First-principles data

Formula; Symmetry; Case; Functional; Remark; Substitutional energy [eV]
CoNi3Al4; P4/mmm; Au substituting for Co, 1 in 8; mBEEF; doubtful: it includes the strain energy of another functional's geometry; 0.79
Ag2TeSe4; Pbam; point defect Ta_Te, 1 in 4; r2SCAN; -; -2.75
TlPdYb; P31m; point defect Ga_Tl, 1 in 9; LDA; doubtful: it includes the strain energy of another functional's geometry; -0.45
L12 Ni3Sn; Pm-3m; Lu substituting for Sn, 1 in 8; PET-OMAD-S (machine-learned potential); -; 0.08
Sc5YN6; P4/mmm; point defect Pb_Sc (site 2 of 3), 1 in 20; r2SCAN; -; 7.25
δ′-SrSiO3; P21/c; point defect H_O (site 3 of 6), 1 in 24; r2SCAN+D4; doubtful: it includes the strain energy of another functional's geometry; 7.04
CdSiP2; I-42d; Au substituting for Cd, 1 in 10; PET-OMat-S (machine-learned potential); -; 0.51
TaTi2; P21/m; point defect Hf_Ti (site 1 of 8), 1 in 32; PBEsol; -; 0.13
AlCd2AgTe4; I-42m; point defect P_Te, 1 in 16; LDA; doubtful: it includes the strain energy of another functional's geometry; 1.20
Ti2Mo3Si4; P21/c; Sb substituting for Si (next to 4 Mo, 1 Si and 4 Ti), 1 in 16; r2SCAN; -; 2.01
Heusler AlNi2Hf; -; point defect Ti_Hf, 1 in 8; SevenNet-0 (machine-learned potential); -; -0.10
Ga4Cr; R-3m; point defect Co_Cr, 1 in 5; PET-OMat-S (machine-learned potential); -; -0.21
monoclinic Sr2SiO4; -; point defect Ru_Sr (17-fold site), 1 in 8; BLYP; doubtful: it includes the strain energy of another functional's geometry; 8.55
CaPdNi3B; P6/mmm; C substituting for B, 1 in 6; PBEsol; -; 0.80
Ga3Fe; P42/mnm; point defect Hg_Ga (3-fold site), 1 in 24; r2SCAN+rVV10; doubtful; 1.23
trirutile VTa2O6; -; point defect Se_O (site 2 of 2), 1 in 24; HSE06; not the ground state; 6.09
NbTiCN; I41md; point defect Ta_Nb, 1 in 8; HSE06; -; -0.11
Hf3N2O3; Cmc21; point defect C_N (3-fold site), 1 in 8; PBEsol; -; 4.80
Ba2LiNaH6; P4/mmm; point defect Ca_Na, 1 in 4; LDA; doubtful: it includes the strain energy of another functional's geometry; 0.14
PbZrSr2O6; P21/c; point defect Bi_Zr, 1 in 4; r2SCAN+rVV10; doubtful: it includes the strain energy of another functional's geometry; 8.46
Pb2HgSr4; R-3m; point defect K_Sr (7-fold site), 1 in 16; r2SCAN+rVV10; -; 1.39
ordered ZnS0.2Te0.8; Cm; point defect Sb_Zn (next to 4 Te), 1 in 25; r2SCAN; -; 2.99
Ga5InSr5; P-6m2; point defect Ca_Sr (5-fold site), 1 in 15; PBEsol; -; -0.11
Al2CaSi2; P63/mmc; point defect Ge_Si, 1 in 12; SevenNet-l3i5 (machine-learned potential); -; -0.27